DFT results

- 5-atom molybdenum cluster adsorbed on the α-cristobalite SiO2(101) surface bearing 2.4 trimethylsiloxy and 2.4 OH groups per nm², lowest-energy non-flat-lying structure: r2SCAN+rVV10 (remark: may include a change of the surface itself; an atom lies within the surface) shortest Mo-Mo internuclear distance in the cluster 2.20 Å, nearest-neighbour distance to surface H 2.11 Å, cluster charge by Bader (QTAIM) partitioning 0.36 e, Hirshfeld net spin population N↑ − N↓ of the cluster 0.0 μB, adhesion energy relative to the free cluster frozen in its supported geometry (positive = bound) 2.60 eV
- a 4-atom Mo cluster on bare cubic TaN(100), distorted, lowest heaped or upright form: PBEsol (remark: a soft, vacancy-free slab, unlike the real crystal) shortest Mo-Mo internuclear distance in the cluster 2.34 Å, nearest-neighbour distance to surface N 1.99 Å, cluster charge by Bader (QTAIM) partitioning 0.37 e, Hirshfeld net spin population N↑ − N↓ of the cluster 0.0 μB, adhesion energy relative to the free cluster frozen in its supported geometry (positive = bound) 8.81 eV
- Mo_6 cluster adsorbed on Ti(0001), minimum-energy surface-parallel geometry: PBEsol (remark: the program warned about an electronic state; the slab's magnetism may be an artefact) shortest Mo-Mo internuclear distance in the cluster 2.44 Å, nearest-neighbour distance to surface Ti 2.34 Å, Hirshfeld net spin population N↑ − N↓ of the cluster 0.0 μB, adhesion energy relative to the free cluster frozen in its supported geometry (positive = bound) 22.48 eV
- supported Mo_4 cluster on bare RuO2(110), minimum-energy surface-parallel geometry: PBEsol (remark: the slab's magnetism may be an artefact; the flat form isn't level) shortest Mo-Mo internuclear distance in the cluster 2.36 Å, nearest-neighbour distance to surface O 1.82 Å, cluster charge by Bader (QTAIM) partitioning 4.08 e, Hirshfeld net spin population N↑ − N↓ of the cluster 0.0 μB, adhesion energy relative to the free cluster frozen in its supported geometry (positive = bound) 17.87 eV
- supported Mo_6 cluster on 1L SnS2 (1T polytype), lowest-energy non-flat-lying structure: r2SCAN+rVV10 shortest Mo-Mo internuclear distance in the cluster 2.41 Å, nearest-neighbour distance to surface S 2.29 Å, cluster charge by Bader (QTAIM) partitioning 3.25 e, Hirshfeld net spin population N↑ − N↓ of the cluster 2.1 μB, adhesion energy relative to the free cluster frozen in its supported geometry (positive = bound) 10.80 eV
- supported Mo_4 cluster on bare RuAl(110), lowest-energy non-flat-lying structure: PBEsol shortest Mo-Mo internuclear distance in the cluster 2.28 Å, nearest-neighbour distance to surface Ru 2.41 Å, cluster charge by Bader (QTAIM) partitioning 0.07 e, Hirshfeld net spin population N↑ − N↓ of the cluster 0.0 μB, adhesion energy relative to the free cluster frozen in its supported geometry (positive = bound) 12.12 eV
- 2-atom molybdenum cluster supported on fluorinated α-Al2O3(0001) at a bridging fluorine coverage of 15.3 nm⁻², lowest-energy non-flat-lying structure: r2SCAN+rVV10 shortest Mo-Mo internuclear distance in the cluster 2.01 Å, nearest-neighbour distance to surface F 3.00 Å, cluster charge by Bader (QTAIM) partitioning 0.08 e, Hirshfeld net spin population N↑ − N↓ of the cluster 0.1 μB, adhesion energy relative to the free cluster frozen in its supported geometry (positive = bound) 0.25 eV
- 3-atom Mo cluster on hydroxylated monoclinic HfO2(-111), with 2.3 terminal OH and 2.3 bridging OH per nm², lowest-energy non-flat-lying structure: r2SCAN+rVV10 (remark: may include a change of the surface itself) shortest Mo-Mo internuclear distance in the cluster 2.15 Å, nearest-neighbour distance to surface O 2.12 Å, cluster charge by Bader (QTAIM) partitioning 0.56 e, Hirshfeld net spin population N↑ − N↓ of the cluster 0.1 μB, adhesion energy relative to the free cluster frozen in its supported geometry (positive = bound) 4.10 eV
- 5-atom molybdenum nucleus on clean TiN(111) (Ti-terminated), lowest-energy non-flat-lying structure: PBEsol (remark: includes a change of the slab's own moment; the slab's magnetism may be an artefact) shortest Mo-Mo internuclear distance in the cluster 2.23 Å, nearest-neighbour distance to surface Ti 2.41 Å, cluster charge by Bader (QTAIM) partitioning -1.97 e, Hirshfeld net spin population N↑ − N↓ of the cluster 0.0 μB, adhesion energy relative to the free cluster frozen in its supported geometry (positive = bound) 14.55 eV
- supported Mo_3 cluster on NH2- and NH-covered β-Si3N4(10-10) (4.5 and 4.5 per nm², respectively), minimum-energy surface-parallel geometry: r2SCAN+rVV10 (remark: may include a change of the surface itself; the flat form isn't level) shortest Mo-Mo internuclear distance in the cluster 2.17 Å, nearest-neighbour distance to surface N 2.35 Å, cluster charge by Bader (QTAIM) partitioning 0.16 e, Hirshfeld net spin population N↑ − N↓ of the cluster 1.8 μB, adhesion energy relative to the free cluster frozen in its supported geometry (positive = bound) 2.74 eV
- a 2-atom Mo cluster on Pt(111), lowest flat-lying form: r2SCAN+rVV10 (remark: the program warned about an electronic state) shortest Mo-Mo internuclear distance in the cluster 2.18 Å, nearest-neighbour distance to surface Pt 2.42 Å, cluster charge by Bader (QTAIM) partitioning 1.42 e, Hirshfeld net spin population N↑ − N↓ of the cluster 0.0 μB, adhesion energy relative to the free cluster frozen in its supported geometry (positive = bound) 6.92 eV
- Mo_3 cluster on NH2/H-terminated Si(100)-(2×1) (one NH2 and one H per dimer, all NH2 on the same side of the dimer row), lowest-energy configuration found, surface reaction allowed: r2SCAN+rVV10 (remark: an atom lies within the surface; it reacts with the surface, and a lower structure may well be missing) shortest Mo-Mo internuclear distance in the cluster 2.37 Å, nearest-neighbour distance to surface H 1.79 Å, Hirshfeld net spin population N↑ − N↓ of the cluster 0.0 μB, adhesion energy relative to the free cluster frozen in its supported geometry (positive = bound) 8.47 eV